r2SCAN with HSE06 band edges run on ordered Ga0.875Al0.125As [F-43m], Cu replacing Ga, an ordered alloy, on the 4a site with 4 As neighbours at a mean 2.46 Å (remark: spin-orbit coupling matters here, and is left out; less sure for a partly filled d or f shell; this method missed its lab check) finished: (1-/2-) double acceptor level above the valence band = 0.61 eV, (1-/2-) double acceptor level below the conduction band = 0.87 eV
hybrid DFT (HSE06) run on zinc blende gallium phosphide, Ga self-interstitial, net spin 1 μB at charge +2 and 0 μB at charge +1, in a metastable form at charge +1 finished: configuration-coordinate difference ΔQ between the q = +2 and q = +1 equilibrium geometries = 0.86 amu^½ Å, maximum atomic displacement between charge states +2 and +1 = 0.04 Å
DFT (r2SCAN) run on non-crystalline In-Zn oxide of metal composition In:Zn = 5:1, O atom (bonded to 3 In; to 4 In without the defect; 3.64 Å from the defect) at interstitial H (charge +1; as a hydroxyl; nearest metals Zn at 2.3 Å, In at 2.4 Å, In at 2.4 Å, In at 2.6 Å and In at 3.7 Å) (remark: such values missed their lab check; a learned potential made the glass) finished: ¹⁷O NMR quadrupolar coupling parameter C_Q = 5.35 MHz, EFG asymmetry parameter η = 0.43
DFT (r2SCAN) run on extra Y atom in porous OSG (SiCOH) with CH3:Si = 2:3, charge 0, mean over cells' lowest sites (remark: the glass is a bond-switching model) finished: Bader charge of Y = 2.09 e, net magnetic moment (spin) = 1 μ_B
r2SCAN+rVV10 run on one C atom on free-standing monolayer 1H-WS2 with two S vacancies, one in each face and as close as they can be, where it lands finished: max. harmonic vib. freq. of the guest (frozen host) = 767 cm-1, 2nd largest harmonic wavenumber from the guest-only partial Hessian (sheet frozen) = 766 cm-1, guest harmonic frequency ω (mode 3 in descending order, sheet held stationary) = 505 cm-1
HSE06 on r2SCAN geometries run on amorphous oxide with a metal composition of In:Ga:Zn = 1:2:1, Ga atom (bonded to 4 O; 2.60 Å from the defect) at an O vacancy holding two H (charge 0; as two H on metals; the missing O was bonded to 2 Ga and 1 Zn; nearest metals Zn at 1.7 Å, Ga at 1.9 Å, Ga at 2.1 Å, Ga at 3.1 Å and Zn at 3.3 Å) (remark: such values missed their lab check; a learned potential made the glass) finished: ⁷¹Ga quadrupolar coupling constant C_Q = -19.5 MHz
optB88-vdW on rev-vdW-DF2 geometries run on uncoated ZrN(100) substrate, ordered monolayer of the carboxylic acid C9H18O2 (R-COOH → RCOO* + ½ H2, R = octyl), 3.18 molecules per nm², 1 per cell (remark: not checked against measurements) finished: ΔE_rxn per molecule (vs uncoated surface + gas, negative if favourable) = -3.90 eV
harmonic transition-state theory on rev-vdW-DF2 run on the reaction MoCp(CO)2(NO)* → MoCp(CO)(NO)* + CO* on Mo(110) precovered with 4.6 NH per nm², 1.75 nm² cell (remark: this method missed its lab check on clean surfaces' barriers; may be too fast, as any rise to the separated fragments isn't counted) finished: log10(reaction probability per collision from the gas) at 300 °C, site blocking by the layer ignored = 0.0
harmonic transition-state theory on optB88-vdW//rev-vdW-DF2 run on reaction NiCp(NO)* → Ni(cyclo[CCHCHCHCH])(NO)* + H* on Si-terminated NiSi2(111) precovered with 7.8 H per nm², 1.15 nm² cell (remark: the same calculation in rev-vdW-DF2 missed its lab check on clean surfaces' barriers; the layer rearranges into a higher form than its reference, and a lower one may exist; the surface itself rearranges; may be too fast, as any rise to the separated fragments isn't counted) finished: log10(k1/s⁻¹), forward step, T = 200 °C = -2.3, log10(k1/s⁻¹), forward step, T = 300 °C = 0.3, log10(k1/s⁻¹), forward step, T = 400 °C = 2.2
DFT (r2SCAN) run on ordered Hf0.5Zr0.5O2 [Pc], Ag replacing Hf, net spin 1 μB at charge -2 and 0 μB at charge -3 (remark: the host also self-traps holes; such values missed their lab check) finished: photoluminescence linewidth at 0 K for recombination of a valence-band hole with the defect in charge state -3 = 0.50 eV
hybrid DFT (HSE06) run on cubic yttrium oxide, yttrium–oxygen divacancy, charge -2, spin 1/2, on the Y site with 6 O at a mean 2.28 Å, about C1 symmetry, nucleus: O with 4 Y at 2.28 to 2.30 Å, 4.58 Å from the atom with the most spin finished: p contribution to the site's PAW-sphere spin magnetisation = 0.007 electrons
r2SCAN+rVV10 run on bare GaN(10-10), surface Ga atom (bonded to 3 N, and to Cl of the adsorbate; 0.1 Å below the adsorbate-free surface's top heavy atom; one of 2 alike) beside reacted Si2Cl6 (split into Cl4Si2 (on Ga and N) and 2 × Cl (on Ga)), coverage 1.01 per nm² (remark: other products may be lower) finished: min. Ga-N bond distance = 1.88 Å, distance from Ga to its farthest bonded N neighbor = 1.99 Å, r(Ga_surf–Cl_ads) = 2.53 Å
r2SCAN on HSE06 geometries run on m-hafnium oxide, complex formed by interstitial Cu and La replacing Hf, charge -1, spin 1/2, about C1 symmetry, nucleus: Cu with 3 O at 1.94 to 2.23 Å and 4 Hf at 2.59 to 2.77 Å, part of the defect and with the most spin (remark: this charge is never the stable one) finished: site spin magnetisation (Voronoi-cell integration) = 0.273 electrons
HISS run on an N vacancy with added H near the interface of Si3N4 on the polar faces of GaN, 1.4 Å into the GaN from interface 1, the Ga face, (0001), of GaN against Si3N4 (remark: one site in one model; the passivant doesn't stay bonded at the defect; the defect moves or rebonds away from this site; its depth differs with its charge; not checked against measurements) finished: energy required to remove the H atom to a free neutral atom at fixed defect charge +1 = 2.54 eV, energy required to remove the H atom to a free neutral atom at fixed defect charge 0 = 3.38 eV
r2SCAN+rVV10 run on one Na atom on free-standing graphene with a single C vacancy, at 4% biaxial tension, where it lands (remark: the spin state depends on the k-mesh) finished: local magnetic moment on the Na atom from Hirshfeld partitioning = 0.02 μ_B, net magnetic moment (spin) = 1 μ_B
hybrid DFT (HSE06) run on monoclinic gallium oxide, complex formed by Zn replacing Ga and Hf replacing Ga, charge +1, spin 1/2, on the Ga site with 4 O at a mean 1.84 Å and the Ga site with 6 O at a mean 2.00 Å, about C1 symmetry, nucleus: Hf with 6 O at 1.97 to 2.18 Å, part of the defect, 4.7 Å from the atom with the most spin (remark: the isotropic part lacks core polarization) finished: ¹⁷⁷Hf HFC principal value Aii (lowest in magnitude) = -0.05 MHz, ¹⁷⁷Hf principal hyperfine coupling constant (middle by magnitude) = -0.06 MHz, largest-magnitude principal value of the ¹⁷⁷Hf hyperfine tensor = 0.17 MHz
hybrid DFT (HSE06) run on 4H-silicon carbide, complex formed by interstitial F and Mg replacing Si, on the quasi-cubic site of Si, net spin 1 μB at charge 0 and 0 μB at charge -1 finished: configuration-coordinate difference ΔQ between the q = 0 and q = -1 equilibrium geometries = 2.88 amu^½ Å, maximum atomic displacement between charge states 0 and -1 = 0.60 Å
ωB97M-V//r2SCAN+rVV10 run on bulk NiF2 [P42/mnm], etch reaction NiF2(s) + 2 HI(g) → NiI2(g) + 2 HF(g) (remark: only r2SCAN+rVV10 has a lab check's verdict) finished: overall energy of reaction per atom etched = 2.04 eV
DFT (r2SCAN) run on Ti2AlC [P63/mmc], interstitial Pt (remark: not checked against measurements) finished: heat of solution of Pt from bulk platinum = -0.93 eV
DFT (r2SCAN) run on non-crystalline In-Zn oxide of metal composition In:Zn = 2:1, O atom (bonded to 2 In and 1 Zn; to 2 In and 2 Zn without the defect; 2.56 Å from the defect) at an O vacancy (charge +2; the missing O was bonded to 2 In and 1 Zn; nearest metals In at 2.1 Å, Zn at 2.4 Å, In at 3.0 Å, Zn at 3.0 Å and In at 3.2 Å) (remark: such values missed their lab check; a learned potential made the glass; includes a lasting rearrangement of the glass) finished: ¹⁷O NMR quadrupolar coupling parameter C_Q = 5.53 MHz, EFG asymmetry parameter η = 0.68
optB88-vdW//rev-vdW-DF2 run on HCOOH adsorbed on the MeCp-precovered Ru(0001) surface (1.9 MeCp/nm²), 1.59 nm² cell (remark: the same calculation in rev-vdW-DF2 missed its lab check on clean surfaces) finished: adsorption energy E_ads (negative = bound) = -0.86 eV
ωB97M-V//ωB97X-D3(BJ) run on gas-phase ion-pair formation e⁻ + MnCp(C2Me2)(CO) → MnCp(C2Me2)⁻ + CO⁺ + e⁻, C2Me2: 2-butyne (remark: not checked against measurements; a ground state's spin is unsure) finished: thermodynamic threshold (T = 0 K) = 14.39 eV
PBEsol on rescaled r2SCAN geometries run on VSi2 (vanadium disilicide) [P6222], Br bound to the Si vacancy, Br next to 5 V and 9 Si, including the vacancy's formation, Br taken from Br2 gas, removed Si referred to the pure element (remark: not checked against measurements) finished: E_sol (no ZPE) = 3.13 eV, ΔE_sol (with r2SCAN ZPE correction) = 3.15 eV
transition-state theory with Eckart tunneling on PW6B95-D3(BJ)//ωB97X-D3(BJ) run on the gas-phase protolysis WCl4F2 + HF → WCl3F3 + HCl (remark: the same calculation in ωB97M-V missed its lab check on rates) finished: log₁₀ of the second-order rate constant (cm³ molecule⁻¹ s⁻¹) in the infinite-pressure limit at 100 °C = -22.9, log₁₀ of the second-order rate constant (cm³ molecule⁻¹ s⁻¹) in the infinite-pressure limit at 200 °C = -20.8, log₁₀ of the second-order rate constant (cm³ molecule⁻¹ s⁻¹) in the infinite-pressure limit at 300 °C = -19.4, log₁₀ of the second-order rate constant (cm³ molecule⁻¹ s⁻¹) in the infinite-pressure limit at 400 °C = -18.4
RPBE on r2SCAN geometries run on NbSi2 (niobium disilicide) [P6222], Cr diffusion by exchange with a vacancy, on Nb's site, paired with a vacancy of Nb (remark: not checked against measurements; an upper bound; activation energies built on it missed their lab check) finished: migration barrier Em (∥ [010]) = 4.71 eV, upper-bound activation energy for migration in three dimensions = 4.76 eV, highest transition-state energy among the impurity hops, referenced to the ground-state impurity–vacancy complex = 4.59 eV
rev-vdW-DF2 run on (101)-oriented alpha-cristobalite SiO2 with 4.9 Q3 Si-OH surface sites per nm², band of the Si-O stretch of OH bonded to Si and Zr (one mode per cell) at the reacting site before the step Zr-O-H* + HfCl4 → Zr-O-HfCl3* + HCl (earlier: ZrCl4 binds at O-H and loses Cl as HCl, then H2O replaces the grafted group's Cl with OH, releasing HCl (three times)), 1.6 nm² cell (remark: not checked against measurements) finished: IR intensity per cell with the field normal to the surface = 14 km/mol
DFT (r2SCAN) run on Si (silicon) [Fd-3m], interstitial fluorine atom at a 90° Shockley partial dislocation, Burgers vector 1/6⟨112⟩, line along ⟨110⟩, glide plane (111), core structure: glide set, with the single-period reconstruction, one defect per 15.4 Å of line (remark: not checked against measurements) finished: (+1/-1) transition level above the bulk valence band maximum for the defect at the dislocation core = 0.47 eV, (+1/-1) transition level above the bulk valence band maximum for the defect in bulk material = 0.56 eV
rev-vdW-DF2//r2SCAN+rVV10 run on F-covered Cu(100) at a coverage of 11.8 F atoms/nm², starting from the clean surface, reaction 1/2 F2(g) → F(surface), 1.01 nm² cell (remark: r2SCAN+rVV10 missed its lab check; a rebuilt layer, which a real surface needn't reach) finished: mean reaction energy between zero coverage and this coverage = -2.74 eV, mean energy change of the reaction on going from 7.9 nm⁻² to this coverage = -2.43 eV
RPBE on rescaled rev-vdW-DF2 geometries run on C in a subsurface interstitial site of stepped Rh(211), 1.4 C atoms/nm², most stable site up to 2.15 Å deep (remark: the same calculation in rev-vdW-DF2 missed its lab check on pure metals) finished: reaction energy for CH4(g) → C(absorbed) + 2 H2(g) (negative if exothermic) = 1.90 eV, energy relative to adsorbed C = 0.68 eV
harmonic transition-state theory on RPBE//rev-vdW-DF2 run on the reaction SiClF2* → SiClF* + F* on Co/Si-terminated CoSi2(110) finished: log10(k1/s⁻¹), forward step, T = 200 °C = 7.7, log10(k1/s⁻¹), forward step, T = 300 °C = 8.6, log10(k1/s⁻¹), forward step, T = 400 °C = 9.2, log10(k_rev/s⁻¹) at 300 °C, per site at unit coverages = 10.9
DD-RSH-CAM run on ordered inverse spinel zinc orthostannate [P4122], interstitial W (remark: the guest may have taken a host atom's site; this charge state isn't settled) finished: nearest-neighbour W–O distance, charge state +6 = 1.80 Å, nearest-neighbour W–O distance, charge state +5 = 1.87 Å, nearest-neighbour W–O distance, charge state +4 = 1.95 Å
optB88-vdW on rev-vdW-DF2 geometries run on clean aluminum (111) surface, ordered monolayer of the thiol C8H18S (R-SH → RS* + ½ H2, R = octyl), 4.84 molecules per nm², 1 per cell (remark: not checked against measurements; a thicker slab binds a little more weakly) finished: ΔE_rxn per molecule (vs uncoated surface + gas, negative if favourable) = -2.05 eV